First-principles data

Calculations on rhombohedral CoI3 [R-3] with evGW0@r2SCAN yield a calculated smallest direct gap of 2.213 eV. With HSE06, we obtain for the cubic CoPSe(001) surface [P2_13] (13.8 Å thick film) a calculated smallest direct gap of 1.195 eV. Calculations on a two-dimensional crystal of rhombohedral Bi2S2Te [R3m] (thickness 1 layer) with GW (G0W0@r2SCAN) yield a calculated smallest direct gap of 2.066 eV. Calculations on monoclinic W2Se3Te [P2/m] with HSE06+D3(BJ) yield a calculated smallest direct gap of 1.537 eV and a hole mass (harmonic mean over directions) of 0.858 m_e. With MS-B86bl, we obtain for a thin (100)-oriented layer of PtSiS (approx. thickness 9 Å, Se instead of the outermost S) a calculated smallest direct gap of 0.204 eV. With vdW-DF-cx, we obtain for monoclinic Ba2CdB2O6 [C2/m] a calculated smallest direct gap of 3.260 eV. Calculations on the orthorhombic Mg2ZnS2Se(100) surface [Cmc2_1] (17.9 Å thick film) with HISS yield a calculated smallest direct gap of 4.297 eV. With HSE06, we obtain for the orthorhombic CdZnO2(010) surface [Pna2_1] (13.7 Å thick film) a calculated smallest direct gap of 1.955 eV. With WC, we obtain for the monoclinic Ca6S5(010) surface [C2/m] (11.9 Å thick film) a calculated smallest direct gap of 0.775 eV. With HSEsol, we obtain for the tetragonal K3In2Br5(110) surface [I4/mmm] (9.8 Å thick film) a calculated smallest direct gap of 2.880 eV. With HSE06, we obtain for the β-TeO3(10-10) surface (4.3 Å thick film) (remark: doubtful: the cells may differ in a second way, such as a distortion that only some of them made, so their differences needn't come from the stated change) a calculated smallest direct gap of 3.327 eV. With PBEsol, we obtain for the monoclinic Ga2AlP3(010) surface [Cc] (17.3 Å thick film) a calculated smallest direct gap of 1.605 eV. With optPBE-vdW, we obtain for the rhombohedral Cd4ZnSe2Te3(11-20) surface [R3m] (8.8 Å thick film) a calculated smallest direct gap of 1.329 eV. With HSE12s, we obtain for the orthorhombic Rb2PdO2(010) surface [Immm] (6.1 Å thick film) a calculated smallest direct gap of 1.456 eV. Calculations on K2Pb2Ge2O7 [P-3] with HISS yield a calculated smallest direct gap of 4.885 eV. With TASK, we obtain for the (11-20) surface of MgSnO3 [R3c] (10.5 Å film) a calculated smallest direct gap of 2.596 eV. Calculations on monoclinic BaWO4 [P2_1/m] with HSE06 yield a calculated smallest direct gap of 3.845 eV. With HSE12, we obtain for orthorhombic SrY2Te4 [Cmcm] a calculated smallest direct gap of 1.847 eV. Calculations on the orthorhombic Ac4CoCl5(100) surface [Immm] (8.0 Å thick film) with r2SCAN yield a calculated smallest direct gap of 0.273 eV. With HSE06, we obtain for the hexagonal CaHgSn(11-20) surface [P6_3mc] (9.6 Å thick film) a calculated smallest direct gap of 0.365 eV. Calculations on the (100) surface of Ga2O3 [Pbcn] (14.7 Å film) with HISS yield a calculated smallest direct gap of 5.140 eV. When bulk Ga2O3 (β, C2/m) is measured, the smallest direct gap is 4.9 eV (ARPES). Calculations on orthorhombic Sc4GaN5 [Immm] with PBEsol yield a calculated smallest direct gap of 0.730 eV. With N12-SX, we obtain for a sheet of PtNiS4 [P2/m] (2 layers) a calculated smallest direct gap of 1.157 eV. Calculations on the rhombohedral Li2HCl(11-20) surface [R-3m] (15.0 Å thick film) with r2SCAN+D3(BJ) yield a calculated smallest direct gap of 4.404 eV.